Computed values

TaTi2W3 (P4/mmm); PBEsol; formation energy per atom 0.03 eV atom⁻¹
Sn6SiO8 (F-43m); PBEsol; formation energy per atom -1.61 eV atom⁻¹
Ge3S3Se2Te (P3m1); PET-MAD-S 1.6 (machine-learned potential) (remark: doubtful: it includes the strain energy of another functional's geometry); formation energy per atom -0.16 eV atom⁻¹
Rb4AuCl3 (Pm-3m); AM05; formation energy per atom -1.45 eV atom⁻¹
ordered In0.25Ga0.75P0.25Sb0.75 (Pmm2); PBEsol; formation energy per atom -0.14 eV atom⁻¹
ordered Cd0.5Zn0.5Te0.25S0.75 (Cm); SevenNet-0 (machine-learned potential); formation energy per atom -0.62 eV atom⁻¹
Cs2NaAlBr6 (Fm-3m); vdW-DF-cx (remark: doubtful: it includes the strain energy of another functional's geometry); formation energy per atom -1.78 eV atom⁻¹
ordered Ga0.25Al0.75P0.75As0.25 (Pmm2); r2SCAN+D4; formation energy per atom -0.64 eV atom⁻¹
AgAlSiSe4 (I-4); optB86b-vdW; formation energy per atom -0.50 eV atom⁻¹
BaMgAg2Al2 (P-3m1); r2SCAN-L; formation energy per atom -0.22 eV atom⁻¹
VMoGe4 (C2/m); r2SCAN; formation energy per atom -0.09 eV atom⁻¹
ScCuSn (P6_3mc); MS2 (remark: doubtful: it includes the strain energy of another functional's geometry); formation energy per atom -0.63 eV atom⁻¹
In3N2As (P6_3mc); r2SCAN; formation energy per atom 0.01 eV atom⁻¹
Mg3Au4Al (P4/mmm); BLYP (remark: doubtful: it includes the strain energy of another functional's geometry); formation energy per atom -0.59 eV atom⁻¹
LiGaC (F-43m); PET-OMat-S+D3(BJ) (machine-learned potential); formation energy per atom 0.03 eV atom⁻¹
SrYIr4 (F-43m); PET-MAD-S 1.6 (machine-learned potential); formation energy per atom -0.61 eV atom⁻¹